Calculated properties

gas-phase ligand-exchange reaction Ti(CH₃)Cl₃ + SiH₂I₂ → TiCl₃I + SiH₂ICH₃ / transition-state theory with Eckart tunneling on r2SCAN-D4//ωB97X-D3(BJ) (remark: not checked against measurements) / log10 of the high-pressure-limit rate constant (cm³ molecule⁻¹ s⁻¹) at 100 °C: -30.8 / log10 of the high-pressure-limit rate constant (cm³ molecule⁻¹ s⁻¹) at 200 °C: -27.8 / log10 of the high-pressure-limit rate constant (cm³ molecule⁻¹ s⁻¹) at 300 °C: -25.8 / log10 of the high-pressure-limit rate constant (cm³ molecule⁻¹ s⁻¹) at 400 °C: -24.4
the gas-phase oxidative addition RhCl3 + HF → RhHCl3F / transition-state theory with Eckart tunneling on CCSD(T)//ωB97X-D3(BJ) (remark: the same calculation in ωB97M-V missed its lab check on rates; a ground state's spin is unsure; part of the path wasn't followed, so the barrier may be higher; needs a change of spin, so may be far slower; may be far slower at low pressure; a path in another spin may be far faster; its basis overbinds saddles with such heavy atoms, so the barrier is probably too low) / log10(k_∞/cm³ molecule⁻¹ s⁻¹) at 100 °C on the triplet surface: -36.5 / log10(k_∞/cm³ molecule⁻¹ s⁻¹) at 200 °C on the triplet surface: -31.3 / log10(k_∞/cm³ molecule⁻¹ s⁻¹) at 300 °C on the triplet surface: -27.9 / log10(k_∞/cm³ molecule⁻¹ s⁻¹) at 400 °C on the triplet surface: -25.5
protonolysis reaction Sn(CH₃)₃Cl(g) + HCl(g) → Sn(CH₃)₂Cl₂(g) + CH₄(g) / transition-state theory with Eckart tunneling on PW6B95-D3(BJ)//ωB97X-D3(BJ) (remark: the same calculation in ωB97M-V missed its lab check on rates) / log10 of the high-pressure-limit rate constant (cm³ molecule⁻¹ s⁻¹) at 100 °C: -24.4 / log10 of the high-pressure-limit rate constant (cm³ molecule⁻¹ s⁻¹) at 200 °C: -22.1 / log10 of the high-pressure-limit rate constant (cm³ molecule⁻¹ s⁻¹) at 300 °C: -20.6 / log10 of the high-pressure-limit rate constant (cm³ molecule⁻¹ s⁻¹) at 400 °C: -19.4
protonolysis reaction GeH(OCH₃)₃(g) + CH₃OH(g) → Ge(OCH₃)₄(g) + H₂(g) / transition-state theory with Eckart tunneling on PW6B95-D3(BJ)//ωB97X-D3(BJ) (remark: the same calculation in ωB97M-V missed its lab check on rates) / log10 of the high-pressure-limit rate constant (cm³ molecule⁻¹ s⁻¹) at 100 °C: -33.6 / log10 of the high-pressure-limit rate constant (cm³ molecule⁻¹ s⁻¹) at 200 °C: -29.8 / log10 of the high-pressure-limit rate constant (cm³ molecule⁻¹ s⁻¹) at 300 °C: -27.2 / log10 of the high-pressure-limit rate constant (cm³ molecule⁻¹ s⁻¹) at 400 °C: -25.4
the gas-phase protolysis Ta(NH2)Br4 + NH3 → Ta(NH2)2Br3 + HBr / transition-state theory with Eckart tunneling on ωB97M-V//ωB97X-D3(BJ) (remark: this method missed its lab check on rates) / log10 of the high-pressure-limit rate constant (cm³ molecule⁻¹ s⁻¹) at 100 °C: -18.2 / log10 of the high-pressure-limit rate constant (cm³ molecule⁻¹ s⁻¹) at 200 °C: -17.3 / log10 of the high-pressure-limit rate constant (cm³ molecule⁻¹ s⁻¹) at 300 °C: -16.6 / log10 of the high-pressure-limit rate constant (cm³ molecule⁻¹ s⁻¹) at 400 °C: -16.1
the gas-phase protolysis GeCl4 + CH3CH2OH → GeCl3OCH2CH3 + HCl / transition-state theory with Eckart tunneling on PBE0-D3(BJ)//ωB97X-D3(BJ) (remark: the same calculation in ωB97M-V missed its lab check on rates) / log10 of the high-pressure-limit rate constant (cm³ molecule⁻¹ s⁻¹) at 100 °C: -23.0 / log10 of the high-pressure-limit rate constant (cm³ molecule⁻¹ s⁻¹) at 200 °C: -21.2 / log10 of the high-pressure-limit rate constant (cm³ molecule⁻¹ s⁻¹) at 300 °C: -20.0 / log10 of the high-pressure-limit rate constant (cm³ molecule⁻¹ s⁻¹) at 400 °C: -19.2
gas-phase protolysis Rh(EtCp)(cod) + N2H4 → Rh(NH2NH)(cod) + EtCpH, EtCpH: 1-ethylcyclopentadiene, cod: 1,5-cyclooctadiene / transition-state theory with Eckart tunneling on PW6B95-D3(BJ)//ωB97X-D3(BJ) (remark: the same calculation in ωB97M-V missed its lab check on rates) / log10 of the high-pressure-limit rate constant (cm³ molecule⁻¹ s⁻¹) at 100 °C: -33.7 / log10 of the high-pressure-limit rate constant (cm³ molecule⁻¹ s⁻¹) at 200 °C: -29.7 / log10 of the high-pressure-limit rate constant (cm³ molecule⁻¹ s⁻¹) at 300 °C: -27.1 / log10 of the high-pressure-limit rate constant (cm³ molecule⁻¹ s⁻¹) at 400 °C: -25.2
formation of CoH(CH₂CHCH₂)(CH₃O)(CO)₂ from Co(CH₂CHCH₂)(CO)₂ and CH₃OH by gas-phase oxidative addition / transition-state theory with Eckart tunneling on CCSD(T)//ωB97X-D3(BJ) (remark: the same calculation in ωB97M-V missed its lab check on rates; a large T1 diagnostic; may be far slower at low pressure; its basis overbinds saddles with such heavy atoms, so the barrier is probably too low) / log10 of the high-pressure-limit rate constant (cm³ molecule⁻¹ s⁻¹) at 100 °C: -30.3 / log10 of the high-pressure-limit rate constant (cm³ molecule⁻¹ s⁻¹) at 200 °C: -27.1 / log10 of the high-pressure-limit rate constant (cm³ molecule⁻¹ s⁻¹) at 300 °C: -24.9 / log10 of the high-pressure-limit rate constant (cm³ molecule⁻¹ s⁻¹) at 400 °C: -23.3
the gas-phase ligand exchange Ti(CH3)2Cp2 + AlH3 → TiH(CH3)2Cp + AlH2Cp / transition-state theory with Eckart tunneling on ωB97M-V//ωB97X-D3(BJ) (remark: not checked against measurements) / log10 of the high-pressure-limit rate constant (cm³ molecule⁻¹ s⁻¹) at 100 °C: -20.2 / log10 of the high-pressure-limit rate constant (cm³ molecule⁻¹ s⁻¹) at 200 °C: -18.9 / log10 of the high-pressure-limit rate constant (cm³ molecule⁻¹ s⁻¹) at 300 °C: -18.0 / log10 of the high-pressure-limit rate constant (cm³ molecule⁻¹ s⁻¹) at 400 °C: -17.4
the gas-phase oxidative addition Ir(hfac)(CO)2 + SiH2Cl2 → IrH(SiHCl2)(hfac)(CO)2, hfac: hexafluoroacetylacetonate / transition-state theory with Eckart tunneling on PW6B95-D3(BJ)//ωB97X-D3(BJ) (remark: the same calculation in ωB97M-V missed its lab check on rates; may be far slower at low pressure) / log10 of the high-pressure-limit rate constant (cm³ molecule⁻¹ s⁻¹) at 100 °C: -23.0 / log10 of the high-pressure-limit rate constant (cm³ molecule⁻¹ s⁻¹) at 200 °C: -21.4 / log10 of the high-pressure-limit rate constant (cm³ molecule⁻¹ s⁻¹) at 300 °C: -20.4 / log10 of the high-pressure-limit rate constant (cm³ molecule⁻¹ s⁻¹) at 400 °C: -19.6
gas-phase abstraction Ir(acac)(cod) + CH3 → Ir(CH3C(O)CHC(CH2)O)(cod) + CH4, acac: acetylacetonate, cod: 1,5-cyclooctadiene / transition-state theory with Eckart tunneling on ωB97M-V//ωB97X-D3(BJ) (remark: not checked against measurements) / log10 of the high-pressure-limit rate constant (cm³ molecule⁻¹ s⁻¹) at 100 °C: -17.8 / log10 of the high-pressure-limit rate constant (cm³ molecule⁻¹ s⁻¹) at 200 °C: -16.9 / log10 of the high-pressure-limit rate constant (cm³ molecule⁻¹ s⁻¹) at 300 °C: -16.2 / log10 of the high-pressure-limit rate constant (cm³ molecule⁻¹ s⁻¹) at 400 °C: -15.7
protonolysis reaction MoO(CH₃O)₂Cl₂(g) + CH₃OH(g) → MoO(CH₃O)₃Cl(g) + HCl(g) / transition-state theory with Eckart tunneling on PBE0-D3(BJ)//ωB97X-D3(BJ) (remark: the same calculation in ωB97M-V missed its lab check on rates) / log10 of the high-pressure-limit rate constant (cm³ molecule⁻¹ s⁻¹) at 100 °C: -14.3 / log10 of the high-pressure-limit rate constant (cm³ molecule⁻¹ s⁻¹) at 200 °C: -14.3 / log10 of the high-pressure-limit rate constant (cm³ molecule⁻¹ s⁻¹) at 300 °C: -14.3 / log10 of the high-pressure-limit rate constant (cm³ molecule⁻¹ s⁻¹) at 400 °C: -14.3
protonolysis reaction RhCl₃(g) + PH₃(g) → Rh(PH₂)Cl₂(g) + HCl(g) / transition-state theory with Eckart tunneling on PW6B95-D3(BJ)//ωB97X-D3(BJ) (remark: the same calculation in ωB97M-V missed its lab check on rates; in ωB97M-V at 300 °C it's limited by collisions, so only an upper bound; a ground state's spin is unsure; needs a change of spin, so may be far slower; overstated, as the saddle lies below the reactants) / log10 of the high-pressure-limit rate constant (cm³ molecule⁻¹ s⁻¹) for the singlet pathway at 100 °C: -9.4 / log10 of the high-pressure-limit rate constant (cm³ molecule⁻¹ s⁻¹) for the singlet pathway at 200 °C: -9.3 / log10 of the high-pressure-limit rate constant (cm³ molecule⁻¹ s⁻¹) for the singlet pathway at 300 °C: -9.3 / log10 of the high-pressure-limit rate constant (cm³ molecule⁻¹ s⁻¹) for the singlet pathway at 400 °C: -9.3
the gas-phase protolysis CrO2Cl2 + HI → CrO2ClI + HCl / transition-state theory with Eckart tunneling on CCSD(T)//ωB97X-D3(BJ) (remark: the same calculation in ωB97M-V missed its lab check on rates; its basis overbinds saddles with such heavy atoms, so the barrier is probably too low) / log10 of the high-pressure-limit rate constant (cm³ molecule⁻¹ s⁻¹) at 100 °C: -23.3 / log10 of the high-pressure-limit rate constant (cm³ molecule⁻¹ s⁻¹) at 200 °C: -21.2 / log10 of the high-pressure-limit rate constant (cm³ molecule⁻¹ s⁻¹) at 300 °C: -19.7 / log10 of the high-pressure-limit rate constant (cm³ molecule⁻¹ s⁻¹) at 400 °C: -18.7
protonolysis reaction AlH(CH₃)₂(g) + H₂(g) → AlH₂(CH₃)(g) + CH₄(g) / transition-state theory with Eckart tunneling on ωB97M-V//ωB97X-D3(BJ) (remark: this method missed its lab check on rates) / log10 of the high-pressure-limit rate constant (cm³ molecule⁻¹ s⁻¹) at 100 °C: -27.6 / log10 of the high-pressure-limit rate constant (cm³ molecule⁻¹ s⁻¹) at 200 °C: -24.5 / log10 of the high-pressure-limit rate constant (cm³ molecule⁻¹ s⁻¹) at 300 °C: -22.3 / log10 of the high-pressure-limit rate constant (cm³ molecule⁻¹ s⁻¹) at 400 °C: -20.8
the gas-phase protolysis W(CH3)5Cl + HCl → W(CH3)4Cl2 + CH4 / transition-state theory with Eckart tunneling on r2SCAN-D4//ωB97X-D3(BJ) (remark: the same calculation in ωB97M-V missed its lab check on rates) / log10 of the high-pressure-limit rate constant (cm³ molecule⁻¹ s⁻¹) at 100 °C: -19.1 / log10 of the high-pressure-limit rate constant (cm³ molecule⁻¹ s⁻¹) at 200 °C: -18.1 / log10 of the high-pressure-limit rate constant (cm³ molecule⁻¹ s⁻¹) at 300 °C: -17.4 / log10 of the high-pressure-limit rate constant (cm³ molecule⁻¹ s⁻¹) at 400 °C: -16.8